SnGe3Si10 (R3m) by r²SCAN → DOS near E_F (about ±0.4 eV) 0.074 states/eV per atom
La₆Rh₂CoAu (R3, no. 146), Ir-on-Rh substitution (IrRh) (next to 1 Au and 6 La), 1 out of 8 by r²SCAN+SOC → DOS near E_F (about ±0.4 eV) 0.812 states/eV per atom
Ca₅Sn₃H (Fmmm, no. 69), Cd-on-Ca substitution (CdCa) (4-fold site), 1 out of 20 by GGA-PBEsol → DOS near E_F (about ±0.4 eV) 0.401 states/eV per atom
HfTaC₂ (R3̄m, no. 166), vanadium-on-Ta substitution, 1 out of 7 by DFT-LDA → DOS near E_F (about ±0.4 eV) 0.306 states/eV per atom
ScPd₂Cu (P4/mmm, no. 123), Zn-on-Pd substitution (ZnPd), 1 out of 16 by HSE → DOS near E_F (about ±0.4 eV) 0.361 states/eV per atom
NiPtAg₄Cu₁₀ (Pm, no. 6) by HSE → DOS near E_F (about ±0.4 eV) 0.264 states/eV per atom
IrCoPbO6 (P312), neutral Pb interstitial, 27-atom cell by r²SCAN+rVV10 → DOS near E_F (about ±0.4 eV) 0.423 states/eV per atom
Ti₅Sn₃ (P6₃/mcm, no. 193), Mn-on-Sn substitution (MnSn), 1 out of 12 by GGA-PBEsol → DOS near E_F (about ±0.4 eV) 0.933 states/eV per atom